With r²SCAN, we obtain for Mg2AgAu3 in C2/m a N(E_F) with SOC of 0.25 per eV per atom.